Simulation summary

- cubic rhodium [Fm3̄m, No. 225], Sn impurity on the (111) surface, unreconstructed, with the B step (close-packed, with a triangular microfacet), on the vicinal (332) surface with terraces 12.3 Å wide, one Sn per 8.0 Å of step, with Sn in place of a top-layer Rh atom at the step's foot: PBEsol (remark: converged only to about 0.04 eV) change in the work function from the clean surface's 0.04 eV
- bixbyite In2O3 [Ia-3], Ga on In's site next to Mo on In's site, charge +2, spin 1/2, on the In site with 6 O at a mean 2.19 Å and the In site with 6 O at a mean 2.19 Å, about C1 symmetry, nucleus: Mo with 6 O at 1.82 to 2.21 Å, part of the defect and with the most spin: r2SCAN on HSE06 geometries net spin on the atom (in its Voronoi cell) 0.801 electrons
- 4H-SiC(0001), with one H on each top Si atom, after replacing 6.1 H per nm² by I, removal of one surface atom as SiI(g), 0.98 nm² cell: HSE06//r2SCAN+rVV10 (remark: not checked against measurements; an upper bound; on the hexagonally stacked one of this polytype's two terraces) removal energy (at the easiest site found, with any ligands taken from the surface) 7.94 eV
- the first transition state in the aqueous cleavage of the Si-O bond of SiF3-OSn(OH)3 (a cluster model of a silicate of Sn) by HF2⁻, 3 further explicit waters, etchant at 1 mol/L, associative path; at this point: Si-F forms and 2 H transfers: ωB97M-V/SMD//B3LYP-D4 Si-O Wiberg bond order (bond to the leaving group) 0.89, intrinsic atomic orbital charge on the central Si 2.05 e, intrinsic atomic orbital charge on the leaving O -1.05 e, Si-F Wiberg bond order (forming bond) 0.16
- GaInS₃ quintuple layer of α-In₂Se₃ type (S-In-S-Ga-S from the top), the polar form is the one with its fourfold metal below, in a form with the polarity reversed, on its own relaxed lattice: PBEsol (remark: not checked against measurements) energy relative to the polar form 428.76 meV per 5-atom cell
- Ta-O bond breaking by acid hydrolysis (H₃O⁺, aqueous) in the TaO(OH)₂-OTaO(OH)₂ cluster model of Ta₂O₅, 4 further explicit waters, etchant at 1 mol/L, hydrolysis: ωB97M-V/SMD//B3LYP-D4 (remark: this method missed its lab check; the metal has fewer neighbors than in many solids, so may react far more easily than its film; the metal may hold too few waters; ωB97M-V's barriers on metals are below measured ones; forms with a further bridge, which can be much lower, were left out) Gibbs energy barrier at 25 °C (largest rise from the reactants or any minimum reached first) 64.5 kJ/mol, log10 of the Eyring rate per bond in s⁻¹ (25 °C, 1 mol/L of etchant) 1.5
- the reaction Mo(PF3)* → Mo* + PF3* on Si-terminated Mo5Si3(110): optB88-vdW//rev-vdW-DF2 (remark: the same calculation in rev-vdW-DF2 missed its lab check; a ligand is bound by another atom than usual) activation barrier from the adsorbed reactant 1.13 eV
- monoclinic IGZO [P2/m, No. 10], vacancy–vacancy complex (V(O)–V(O)), Ga and Zn ordered in rows, charge +1, spin 1/2, on the O site with 3 In and 1 Zn at a mean 2.12 Å and the O site with 3 In and 1 Zn at a mean 2.12 Å, about C2h symmetry, nucleus: O with 1 Zn at 1.98 Å and 3 In at 2.15 to 2.17 Å, 3.91 Å from the atom with the most spin, mean of 4 alike: HSE06 (remark: this charge is never the stable one) isotropic ¹⁷O hyperfine coupling a -9.66 MHz, axial ¹⁷O hyperfine coupling b (A∥ = a + 2b) -1.68 MHz, net spin on the atom (in its Voronoi cell) 0.013 electrons, net s spin on the atom (in its PAW sphere) 0.001 electrons, net p spin on the atom (in its PAW sphere) 0.007 electrons
- cubic indium phosphide [F4̄3m, No. 216], phosphorus recoil atom, bonded to 4 In, 144-atom cell at 0 K, kicked about 3° off [-1-1-1], 3° from pointing at a bonded neighbour, on a line that passes 0.1 Å from the In atom 2.5 Å ahead: r2SCAN molecular dynamics (remark: may be off, as a trajectory didn't conserve energy well) farthest excursion of the struck atom (after a recoil of 17.2 eV) 3.56 Å
- protonolysis reaction Sn(CH₃)₂F₂(g) + HF(g) → Sn(CH₃)F₃(g) + CH₄(g): r2SCAN-D4//ωB97X-D3(BJ) reaction enthalpy at 298 K -70.3 kJ/mol
- O + AlH(CH₃)₂ → OH + AlH(CH₂)(CH₃) (abstraction, gas phase): r2SCAN-D4//ωB97X-D3(BJ) reaction enthalpy at 298 K -40.9 kJ/mol
- protonolysis reaction Ga(C₂H₅)₂F(g) + HF(g) → Ga(C₂H₅)F₂(g) + C₂H₆(g): ωB97M-V//ωB97X-D3(BJ) (remark: this method missed its lab check on activation energies) activation enthalpy at 298 K (from separated reactants, singlet path) 23.6 kJ/mol
- gas-phase ligand exchange between WOF₄ and SiH₂Cl₂ to form WH(O)F₃ and SiHCl₂F: r2SCAN-D4//ωB97X-D3(BJ) (ωB97X-V for some structures) (remark: not checked against measurements) activation enthalpy at 298 K (from separated reactants, singlet path) 70.2 kJ/mol
- amorphous In-Ga-O with In:Ga = 1:5, In atom (bonded to 6 O at 2.08 to 2.33 Å), defect-free, quenched sample 5: HSE06 on r2SCAN geometries (remark: such values missed their lab check, which had only other elements; a learned potential made the glass) quadrupole coupling C_Q of ¹¹⁵In -170 MHz
- reaction AlH(CH3)2* → Al(CH3)2* + H* on Al-terminated γ-TiAl(110) precovered with 8.8 Cl per nm², 1.37 nm² cell: harmonic transition-state theory on rev-vdW-DF2 (remark: this method missed its lab check on clean surfaces' barriers; the surface itself rearranges; the layer rearranges into a lower form than its reference; an adsorbed state may be short-lived; the layer has a lower arrangement that the search missed; counts from the reactant's rearranged layer; the top may be too high, as its layer is in a higher form than the reactant's; the search may have missed a lower arrangement of the layer; may include a further rebuilding of the surface; the layer is metastable) log10 of the backward rate constant in s⁻¹ (300 °C, per site at unit coverages) 6.6
- Ge-doped α-Ga₂O₃ (space group R-3c), 1.56% Ge on the Ga sublattice, 6.5×10²⁰ cm⁻³, periodic array of neutral dopants, at the undoped r2SCAN lattice, no spin-orbit coupling: r²SCAN (remark: the same calculation in HSE06 missed its lab check) computed change in the band gap (undoped host with as many electrons in jellium) -0.009 eV, optical effective mass (undoped host with as many electrons in jellium) 0.373 m_e, unscreened plasma energy (undoped host with as many electrons in jellium) 1.55 eV
- EtCOOH adsorbed on bare monoclinic ZrO2(-111), coverage 0.75 per nm², intact: ωB97M-V//r2SCAN+rVV10 (remark: at best metastable, as a reacted form is lower in r2SCAN+rVV10; a bond of the surface opens) adsorption energy (negative if bound) -1.98 eV
- monoclinic HfO2 [P21/c], N on O's site next to Ta on Hf's site, on the O site with 4 Hf neighbours at a mean 2.20 Å, net spin 0 μB at charge 0 and 1 μB at charge -1: DD-r2SCAN + one-dimensional multiphonon theory with HSE06 coupling (remark: from an extrapolated curve; near or past the s-wave limit, so it only shows fast capture; such values missed their lab check badly, and real capture can be far faster) direct multiphonon capture cross-section at 300 K (electron capture at charge 0) 4e-14 cm²
- rutile tin dioxide [P4₂/mnm, No. 136], Tc atom occupying a Sn lattice site, net spin 1 μB at charge +2 and 2 μB at charge +1: r²SCAN mass-weighted displacement ΔQ between the charge states (+2/+1) 1.22 amu^½ Å, largest displacement of an atom between the charge states (+2/+1) 0.06 Å
- acetic acid adsorbed on β-Si3N4(0001) with 6.0 Si-H and 6.0 NH per nm², coverage 0.67 per nm², intact: RPBE-D3//r2SCAN+rVV10 (remark: not checked against measurements) adsorption energy (negative if bound) -0.53 eV
- As on Si at the coincident-site interface of tetragonal MoSi₂ (110) and bcc Ta (110), substituting on the most open Si site, one solute atom per 1.06 nm², matched at 3:7 surface cells, rotated by 24.7°, Ta strained by 1.4% and -3.1%: r²SCAN (remark: not checked against measurements; an idealized interface, with no sites tried inside the Ta) segregation energy from a substitutional site in bulk MoSi2 (negative if bound) -0.38 eV
- antipolar o-HfO₂ (Pbca) with 6.25% of cation sites occupied by Al and 6.25% by Ta, clamped to the polar phase's (001) plane at 0% biaxial strain, in its own lowest orientation, one quasi-random Hf28Al2Ta2O64 cell: LDA (remark: not checked against measurements) shortest edge of the pseudocubic cell 4.941 Å, middle edge of the pseudocubic cell 4.958 Å, longest edge of the pseudocubic cell 5.178 Å
- α-cristobalite SiO2(101) with 4.9 single silanols per nm², band of the Si-O stretch of O bonded to Mo and Si (mixed with the bend of OH bonded to Si; one mode per cell) at the reacting site before the step O-Mo(NMe2)3* → O-MoH(NMe2)2* + MeN=CH2 (earlier: Mo(NMe2)4 binds at O-H and loses NMe2 as HNMe2), 1.6 nm² cell: rev-vdW-DF2 mean length of the stretching bonds 1.610 Å
- the aqueous half-reaction [Ni(NH3)4(H2O)2]³⁺ + e⁻ ⇌ [Ni(NH3)4(H2O)2]²⁺: LC-ωPBE-D3(BJ)/SMD//B3LYP-D4 with no outer waters and a literature proton hydration energy (remark: the same calculation in ωB97M-V/SMD missed its lab check; the method's mean absolute error on like measurements is 0.44 V) standard reduction potential vs SHE 1.83 V